Calculated properties

Q: What does r2SCAN+rVV10 give for C12H14MnN4O14 [P-1]?
A: The lowest optical phonon at the zone centre (negative if imaginary) is 51.08 cm⁻¹.

Q: What does SevenNet-l3i5 (machine-learned potential) give for B1 Cd2 F2 K1 O3 [R32]?
A: The lowest optical phonon at the zone centre (negative if imaginary) is -64.26 cm⁻¹.

Task: estimate the PET-OMAD-S (machine-learned potential) result for Ge1 In4 Mg4 [Cm].
Answer: lowest optical phonon at the zone centre (negative if imaginary) 30.94 cm⁻¹

Task: estimate the PBEsol result for V2PtPdGa2 [P-6m2] (remark: not the ground state; doubtful).
Answer: lowest optical phonon at the zone centre (negative if imaginary) 54.32 cm⁻¹

Q: What does PET-OMat-S (machine-learned potential) give for Al1 Ni4 [I4/m]?
A: The lowest optical phonon at the zone centre (negative if imaginary) is 186.9 cm⁻¹.

Task: estimate the LDA result for carbon disulfide (CS2) [P42/mnm] (+1.5% biaxial strain in the (001) plane).
Answer: lowest optical phonon at the zone centre (negative if imaginary) 40.06 cm⁻¹

Q: What does PET-OMat-S (machine-learned potential) give for CdTiN2 [P3m1]?
A: The lowest optical phonon at the zone centre (negative if imaginary) is -142.4 cm⁻¹.

Task: estimate the r2SCAN result for Mn8 Pd1 Ru3 [P4/mmm] (remark: doubtful: it relaxed to a cell whose proportions differ from the given one's by over 8%).
Answer: lowest optical phonon at the zone centre (negative if imaginary) -38.40 cm⁻¹

Q: What does SevenNet-0 (machine-learned potential) give for Ga2 Ge1 In2 Mg1 O8 [Cm] (remark: doubtful: it relaxed to a cell whose proportions differ from the given one's by over 8%)?
A: The lowest optical phonon at the zone centre (negative if imaginary) is 68.63 cm⁻¹.

Task: estimate the r2SCAN result for Cu5 Sc1 [F-43m].
Answer: lowest optical phonon at the zone centre (negative if imaginary) 95.00 cm⁻¹

Q: What does PET-OMat-S (machine-learned potential) give for Al1 N5 Nb3 Zr1 [Imm2]?
A: The lowest optical phonon at the zone centre (negative if imaginary) is 68.74 cm⁻¹.

Q: What does r2SCAN+rVV10 give for Bi2 C15 O15 W3 [P-1] (at 1 GPa)?
A: The lowest optical phonon at the zone centre (negative if imaginary) is 18.28 cm⁻¹.